First-principles data

formula  space group  theory  D(E) averaged from about 0.2 eV below to about 0.2 eV above E_F [states/eV per atom]
CaIrGaSn  Cmc2₁  SCAN+rVV10  0.441